Simulation summary

Task: estimate the r2SCAN+D3(BJ)-ATM result for rhombohedral BiCa2O6Sc (space group R3).
Answer: V/N 13.1 Å³ per atom